Computed values

* Al₄S₄BrClI₂ in P1: rev-vdW-DF2 volume 27.6 Å³ per atom
* Fe₄PtPd₃ in P4/mmm: PBEsol E_form -0.07 eV atom⁻¹